## zinc-blende GaAs (F-43m), Se on As's site next to Zn on Ga's site, charge 0, atom: Se with 3 Ga at 2.52 to 2.53 Å and 1 Zn at 2.58 Å, part of the defect
r2SCAN results
ground-state partial charge on selenium from Bader analysis: -0.75 e